AgRh3Ni3Pt2 (Cm)
functional: MS-B86bl
remark: doubtful: it includes the strain energy of another functional's geometry
energy of mixing ΔE_mix (reference states: AgRh3Pt5 and AgRh3Ni5, both in space group Fmm2): -24.57 meV atom⁻¹